DFT results

## AlMe2F adsorbed on α-cristobalite SiO2(101) with 4.9 single silanols per nm², coverage 0.61 per nm², intact
ωB97M-V//r2SCAN+rVV10 results
remark: the same calculation in r2SCAN+rVV10 missed its lab check; counts from the monomer, though the vapour can be largely dimers
adsorption energy E<sub>ads</sub> (negative = exothermic): -1.53 eV

## MeSH adsorbed on amorphous Al2O3 with 7.2 OH per nm², coverage 0.90 per nm², intact
r2SCAN+rVV10 results
remark: not checked against measurements; one small patch, and a learned potential made the glass; the surface is metastable, as it has a lower form
adsorption energy E<sub>ads</sub> (negative = exothermic): -0.80 eV

## HfCl<sub>4</sub> adsorbed on silicon (100)-(2×1) with one OH and one H on every dimer, the OH groups lined up on the same side of the row, 0.85 intact molecules per nm²
CCSD(T)-corrected RPA+rSE//r2SCAN+rVV10 results
remark: not checked against measurements
adsorption energy E<sub>ads</sub> (negative = exothermic): -1.33 eV

## Hf(OiPr)4 adsorbed on bare Mo(110), coverage 0.65 per nm², intact
r2SCAN+rVV10 results
remark: this method missed its lab check; counts from the monomer, though the vapour can be largely dimers
adsorption energy E<sub>ads</sub> (negative = exothermic): -3.70 eV

## SOCl2 adsorbed on a free monolayer of MoS2, coverage 0.72 per nm², intact
RPBE-D3//r2SCAN+rVV10 results
remark: not checked against measurements
adsorption energy E<sub>ads</sub> (negative = exothermic): -0.36 eV

## TiCl<sub>4</sub> bound to hydroxylated monoclinic ZrO<sub>2</sub>(001), areal density of bridging OH 7.5/nm², 0.93 intact molecules per nm²
RPBE-D3//r2SCAN+rVV10 results
remark: not checked against measurements; at best metastable, as a reacted form is lower in r2SCAN+rVV10
adsorption energy E<sub>ads</sub> (negative = exothermic): -1.54 eV

## Hf(OMe)4 adsorbed on β-Si3N4(0001) with 6.0 NH2 and 6.0 NH per nm², coverage 0.67 per nm², intact
r2SCAN+rVV10 results
remark: not checked against measurements; counts from the monomer, though the vapour can be largely dimers
adsorption energy E<sub>ads</sub> (negative = exothermic): -1.24 eV

## adsorbed RuF3 on Al-terminated RuAl(100)
optB88-vdW//rev-vdW-DF2 results
remark: the same calculation in rev-vdW-DF2 missed its lab check; some starts fell apart, so it may be short-lived
E<sub>ads</sub> (negative if bound): -6.68 eV
formation energy E<sub>f</sub> with respect to solid ruthenium and gaseous HF and H<sub>2</sub>: -2.57 eV